DFT results

1. YAgS2 [Pnma], neutral Y vacancy, 32-atom cell, from the pure elements: LDA (remark: doubtful: it includes the strain energy of another functional's geometry) formation energy 8.06 eV
2. hafnium titanium copper silicide HfTi2Cu4Si4 [Imm2]: r2SCAN enthalpy of formation -0.47 eV per atom
3. chalcopyrite CuBS2, mercury incorporated on the copper sublattice, 1 in 8: PBEsol substitution energy 3.03 eV
4. WMoS3Te [Pm], two-dimensional structure, 2 layers: GW (G₀W₀@PBE) computed energy gap 1.77 eV
5. Pt2Ag3 [P2/m], neutral Ag vacancy (site 3 of 3), 30-atom cell, Pt-rich: HSE06 (remark: doubtful: it includes the strain energy of another functional's geometry) formation energy 0.97 eV
6. Pd-Ni-Ag compound Pd6NiAg [P4/mmm], neutral silver vacancy defect, 32-atom cell, from the pure elements: PET-OMat-S (machine-learned potential) formation energy 1.37 eV
7. Sc-Zn-Al compound Sc2Zn3Al [P6_3/mmc], (10-10) slab, 9.1 Å film: MS-B86bl DOS near E_F (about ±0.2 eV) 0.899 states/eV per atom
8. La-Pt-Cu-Al compound La2PtCu3Al4 [P-4m2], thallium incorporated on the aluminum sublattice (site 2 of 3), 1 in 16: r2SCAN substitution energy 0.75 eV
9. Mg-Hf-Pt-Pd compound MgHfPtPd [F-43m], (110) slab, 6.8 Å film: HISS work function Φ 4.15 eV
10. monoclinic WO3 [P21/c], Pb substituting for W (site 2 of 2), 1 in 8: HSE06 (remark: doubtful: it includes the strain energy of another functional's geometry) substitution energy 11.24 eV
11. Mn-Fe-Co-Ni compound MnFe2Co3Ni4 [Pmm2]: SevenNet-0 (machine-learned potential) compression modulus 185 GPa
12. Fe-Ga compound Fe7Ga3 [C2/m]: PBEsol enthalpy of formation -0.13 eV per atom